Calculated properties

Q: What does B3LYP-D4/C-PCM with 12 explicit outer waters give for aqueous [SiO(H2SiO4)(H3SiO4)(OH)]²⁻ (tetrahedral, singlet, ligand bound by 2 O, protonated at O ×5; ligand, in any protonation state: silicate)?
A: The avg. d(Si–O_ligand) is 1.656 Å, the average Si–O distance to the oxo ligands is 1.594 Å, the d_avg(Si–OH) is 1.639 Å, the number of hydrogen bonds donated to outer-sphere water molecules is 4 and the number of H-bonds accepted from outer-shell waters is 8.